First-principles data

[r²SCAN] fluorine-on-oxygen substitutional defect in InGaZnO4 (amorphous), fourfold O site in the pristine host, with Zn at 1.91 Å and In at 2.09, 2.18 and 2.27 Å (remark: a learned potential made the glass; not checked against measurements; one site in one model): energy of reaction of ½F2 with the oxygen vacancy of charge 0 to give a filled site of charge +1 (Fermi level at the bottom of the conduction band, negative if energetically favourable) = -4.33 eV, energy of reaction of ½F2 with the oxygen vacancy of charge +2 to give a filled site of charge +1 (Fermi level at the bottom of the conduction band, negative if energetically favourable) = -5.17 eV
[HISS] substitutional nitrogen impurity (N_O) in amorphous In-Ga-Zn-O of composition In:Ga:Zn = 2:1:3, on the O site with neighbors In (2.05 Å), Zn (2.16 Å), In (2.28 Å) and In (2.29 Å) in the pristine host (remark: a learned potential made the glass; not checked against measurements, and a related check on crystals missed; one site in one model): energy of reaction of ½N2 with the oxygen vacancy of charge 0 to give a filled site of charge -1 (Fermi level at the bottom of the conduction band, negative if energetically favourable) = 0.50 eV, energy of reaction of ½N2 with the oxygen vacancy of charge +2 to give a filled site of charge -1 (Fermi level at the bottom of the conduction band, negative if energetically favourable) = 0.56 eV
[HSE] substitutional fluorine impurity (F_O) in amorphous In-Ga-Zn-O of composition In:Ga:Zn = 5:1:6, O site coordinated by two Zn (1.97, 2.33 Å) and two In (2.05, 2.12 Å) in the pristine host (remark: a learned potential made the glass; not checked against measurements; one site in one model): energy of reaction of ½F2 with the oxygen vacancy of charge 0 to give a filled site of charge +1 (Fermi level at the bottom of the conduction band, negative if energetically favourable) = -4.15 eV, energy of reaction of ½F2 with the oxygen vacancy of charge +2 to give a filled site of charge +1 (Fermi level at the bottom of the conduction band, negative if energetically favourable) = -3.90 eV
[HSE] substitutional nitrogen impurity (N_O) in amorphous In-Ga-Zn-O of composition In:Ga:Zn = 1:1:2, fourfold O site in the pristine host, with Ga at 1.83 Å and Zn at 1.95, 1.97 and 2.05 Å (remark: a learned potential made the glass; not checked against measurements, and a related check on crystals missed; one site in one model): energy of reaction of ½N2 with the oxygen vacancy of charge 0 to give a filled site of charge -1 (Fermi level at the bottom of the conduction band, negative if energetically favourable) = -0.03 eV, energy of reaction of ½N2 with the oxygen vacancy of charge +2 to give a filled site of charge -1 (Fermi level at the bottom of the conduction band, negative if energetically favourable) = -0.84 eV
[DD-PBE0] Cl on O's site in amorphous In-Ga-Zn oxide (In:Ga:Zn = 1:2:1), mean over sites (remark: a learned potential made the glass; not checked against measurements; the sites that gave a value needn't be typical): energy of reaction of ½Cl2 with the oxygen vacancy of charge 0 to give a filled site of charge +1 (Fermi level at the bottom of the conduction band, negative if energetically favourable) = -1.55 eV, energy of reaction of ½Cl2 with the oxygen vacancy of charge +2 to give a filled site of charge +1 (Fermi level at the bottom of the conduction band, negative if energetically favourable) = -2.91 eV
[HSE] N_O in amorphous In-Zn oxide (In:Zn = 2:1), at an O site with original bond lengths of 2.09, 2.22 and 2.25 Å (In–O) and 2.47 Å (Zn–O) (remark: a learned potential made the glass; not checked against measurements, and a related check on crystals missed; one site in one model; includes a lasting rearrangement of the glass): energy of reaction of ½N2 with the oxygen vacancy of charge 0 to give a filled site of charge -1 (Fermi level at the bottom of the conduction band, negative if energetically favourable) = 1.06 eV, energy of reaction of ½N2 with the oxygen vacancy of charge +2 to give a filled site of charge -1 (Fermi level at the bottom of the conduction band, negative if energetically favourable) = 2.57 eV
[HSE06 (relaxed in HSE06)] N on O's site in amorphous In-Ga-Zn oxide (In:Ga:Zn = 1:4:1), at an O site originally bonded to Ga at 1.81 Å, Ga at 1.91 Å, In at 2.12 Å (remark: a learned potential made the glass; not checked against measurements, and a related check on crystals missed; one site in one model): energy of reaction of ½N2 with the oxygen vacancy of charge 0 to give a filled site of charge -1 (Fermi level at the bottom of the conduction band, negative if energetically favourable) = -0.51 eV, energy of reaction of ½N2 with the oxygen vacancy of charge +2 to give a filled site of charge -1 (Fermi level at the bottom of the conduction band, negative if energetically favourable) = 0.16 eV
[HISS] N on O's site in amorphous In-Ga-Zn oxide (In:Ga:Zn = 5:1:3), at an O site originally bonded to Zn at 1.99 Å, In at 2.05 Å, In at 2.09 Å (remark: a learned potential made the glass; not checked against measurements, and a related check on crystals missed; one site in one model): energy of reaction of ½N2 with the oxygen vacancy of charge 0 to give a filled site of charge -1 (Fermi level at the bottom of the conduction band, negative if energetically favourable) = 1.32 eV, energy of reaction of ½N2 with the oxygen vacancy of charge +2 to give a filled site of charge -1 (Fermi level at the bottom of the conduction band, negative if energetically favourable) = 0.48 eV